Simulation summary

InAlP2 (P-4m2) with Be on 6.25% of the In sites (6.8×10²⁰ cm⁻³), ordered alloy, periodic array of neutral dopants, at the undoped r2SCAN lattice, no spin-orbit coupling / LAK on r²SCAN geometries (remark: not checked against measurements) / ratio of doped to pristine band group velocity at the Fermi level, with supercell folding corrected for: 0.99 / fraction of spectral weight remaining in the unfolded band at the Fermi surface (FS): 97 % / beryllium admixture in the band at the Fermi energy: 0.8 % / contribution of the replaced host atom to the band at the Fermi surface before doping: 1.1 %
ZnTe (F-43m) with Br on 1.56% of the Te sites (2.8×10²⁰ cm⁻³), periodic array of neutral dopants, at the undoped r2SCAN+rVV10 lattice, no spin-orbit coupling / LAK on r²SCAN geometries (remark: not checked against measurements) / ratio of doped to pristine band group velocity at the Fermi level, with supercell folding corrected for: 0.98 / fraction of spectral weight remaining in the unfolded band at the Fermi surface (FS): 96 % / bromine admixture in the band at the Fermi energy: 1.0 % / contribution of the replaced host atom to the band at the Fermi surface before doping: 0.7 %
Ge_Mg-doped MgZnO2 (Pmc21) at 12.5% site fraction, 2.6×10²¹ Ge/cm³, periodically doped ordered alloy, neutral impurities, r2SCAN cell parameters from before doping, excluding SOC / LAK on r²SCAN geometries (remark: not checked against measurements; the host is distorted throughout the cell) / relative conduction band velocity at E_F assuming one electron per dopant (doped over undoped, with the dopant-array band-folding correction): 0.78 / retained spectral weight (unfolded conduction band, at the level for 1 electron/dopant): 78 % / germanium admixture in the conduction band at the level reached if each dopant gave one electron: 7.7 % / conduction-band character from the original atom on the dopant site before substitution, at the one-electron-per-dopant Fermi level: 1.1 %
heavily doped GaSb (F-43m) with 3.12% substitution of Ga by Sc ([Sc] = 5.5×10²⁰ cm⁻³), non-SOC calculation, ordered array of charge-neutral dopants, undoped r2SCAN+rVV10 cell parameters / r2SCAN meta-GGA (remark: not checked against measurements) / relative conduction band velocity at E_F assuming one electron per dopant (doped over undoped, with the dopant-array band-folding correction): 0.87 / retained spectral weight (unfolded conduction band, at the level for 1 electron/dopant): 78 % / scandium admixture in the conduction band at the level reached if each dopant gave one electron: 7.9 % / conduction-band character from the original atom on the dopant site before substitution, at the one-electron-per-dopant Fermi level: 1.5 %
GaN (P63mc) with B on 6.25% of the Ga sites (2.7×10²¹ cm⁻³), periodic array of neutral dopants, at the undoped r2SCAN lattice, no spin-orbit coupling / HSE06 on r²SCAN geometries (remark: not checked against measurements) / relative conduction band velocity at E_F assuming one electron per dopant (doped over undoped, with the dopant-array band-folding correction): 0.87 / retained spectral weight (unfolded conduction band, at the level for 1 electron/dopant): 74 % / boron admixture in the conduction band at the level reached if each dopant gave one electron: 5.4 % / conduction-band character from the original atom on the dopant site before substitution, at the one-electron-per-dopant Fermi level: 2.1 %
heavily bismuth-doped ZnO (P63mc, 2.78% of the zinc replaced, 1.2×10²¹ dopant atoms/cm³), periodic dopants in charge state q = 0, undoped lattice parameters from r2SCAN, w/o SOC / HSE06 on r²SCAN geometries (remark: not checked against measurements) / ratio of doped to pristine band group velocity at the Fermi level, with supercell folding corrected for: 0.92 / fraction of spectral weight remaining in the unfolded band at the Fermi surface (FS): 83 % / bismuth admixture in the band at the Fermi energy: 4.5 % / contribution of the replaced host atom to the band at the Fermi surface before doping: 1.3 %
BN in the cubic F-43m structure with 3.12% of the B atoms replaced by Ge (2.7×10²¹ cm⁻³), periodic dopants in charge state q = 0, undoped lattice parameters from r2SCAN, w/o SOC / LAK on r²SCAN geometries (remark: not checked against measurements) / ratio of doped to pristine band group velocity at the Fermi level, with supercell folding corrected for: 0.99 / fraction of spectral weight remaining in the unfolded band at the Fermi surface (FS): 96 % / germanium admixture in the band at the Fermi energy: 9.9 % / contribution of the replaced host atom to the band at the Fermi surface before doping: 2.0 %
AlAs (F-43m) with C on 6.25% of the As sites (1.4×10²¹ cm⁻³), periodic array of neutral dopants, at the undoped r2SCAN lattice, no spin-orbit coupling / LAK on r²SCAN geometries (remark: not checked against measurements) / ratio of doped to pristine band group velocity at the Fermi level, with supercell folding corrected for: 0.99 / fraction of spectral weight remaining in the unfolded band at the Fermi surface (FS): 89 % / carbon admixture in the band at the Fermi energy: 1.7 % / contribution of the replaced host atom to the band at the Fermi surface before doping: 5.1 %